Simulation summary

Formula, Symmetry, Case, Method, Remark, Result
Ge (Fd-3m) with In on 1.85% of the Ge sites (8.1×10²⁰ cm⁻³), -, "periodic array of neutral dopants, at the undoped r2SCAN lattice, no spin-orbit coupling, conduction band edge taken at L", HSE06 on r²SCAN geometries, not checked against measurements, doping shift ΔE_v of the lowest-energy component of the split VB edge -0.710 eV; spectral weight carried by the lowest component of the split valence band maximum 9 %; doping-induced shift of the second-lowest sublevel of the split valence band edge 0.208 eV; spectral weight of the second-lowest VBM-derived level 89 %
3C-silicon carbide, "F-43m, no. 216", "copper interstitial (Cu_i), charge +1, defect conc. 1E20 cm-3, w/o free-carrier scattering", r²SCAN + T-matrix and Boltzmann transport, this method missed its lab check on dopants that give free carriers; the defect's scattering is probably a little low, mean inverse phonon lifetime at 2 THz from defect-induced force-constant changes alone 0.097 ns⁻¹; mean inverse phonon lifetime at 3 THz from defect-induced force-constant changes alone 0.56 ns⁻¹; mean inverse phonon lifetime at 4 THz from defect-induced force-constant changes alone 2.1 ns⁻¹; mean inverse phonon lifetime at 6 THz from defect-induced force-constant changes alone 15 ns⁻¹; mean inverse phonon lifetime at 8 THz from defect-induced force-constant changes alone 59 ns⁻¹; mean inverse phonon lifetime at 12 THz from defect-induced force-constant changes alone 90 ns⁻¹
RhI2(ads) → RhI(ads) + I(ads) on the Rh(111) surface, -, -, rev-vdW-DF2, this method missed its lab check; the saddle has no imaginary mode on a rigid slab, forward activation barrier from the adsorbed reactant 0.36 eV
glassy Ni50Zr50, -, "ISPIN = 1, neighbour if d_ij < r_i + r_j + 0.45 Å (covalent radii)", r2SCAN meta-GGA, a learned potential made the glass, ⟨d(Ni–Ni)⟩ 2.64 Å; mean bond length between neighboring nickel and zirconium atoms 2.79 Å; ⟨d(Zr–Zr)⟩ 3.35 Å
bare Cu(111), -, "reaction CoCp2 → C10H9Co* + H* (by C-H scission; CoCp2 = bis(cyclopentadienyl)cobalt) at a full inhibitor layer of acetylacetone (enol) (bound by Hacac → C5H7O2* + ½ H2; 2.7 per nm²), 1.48 nm² cell, gas at 10 Pa", transition-state theory on rev-vdW-DF2//r²SCAN+rVV10, "not checked against measurements; assumes that the H is carried off; the inhibitors move aside, over an unknown barrier; with estimated vibrations", "base-10 logarithm of the per-site net rate in s⁻¹ at 150 °C, assuming no competing reactions -12.8; base-10 logarithm of the per-site net rate in s⁻¹ at 250 °C, assuming no competing reactions -10.6; base-10 logarithm of the per-site net rate in s⁻¹ at 350 °C, assuming no competing reactions -9.1"
one Li atom on free-standing monolayer 1H-MoS2 with O in place of both S atoms of one column, -, where it lands, r²SCAN+rVV10, -, Q_B(Li) 0.92 e; shortest Li-O distance 1.84 Å; shortest Li-Mo distance 2.83 Å
the gas-phase abstraction RhH(CO)4 + H → Rh(CO)4 + H2, -, -, r²SCAN-D4//ωB97X-D3(BJ), the same calculation in ωB97M-V missed its lab check on transition metals' reaction enthalpies, enthalpy of reaction at 298 K -150.2 kJ/mol
gas-phase reaction ReO3Et → ReO3H + C2H4, -, -, PBE0-D3(BJ), -, "modulus of the imaginary harmonic frequency of the transition structure 517 cm-1; length of the C-H bond being cleaved at the first-order saddle point 1.513 Å; length of the Re-C bond being cleaved at the first-order saddle point 2.341 Å; interatomic distance between rhenium and hydrogen in the transition state, for the bond that forms 1.738 Å"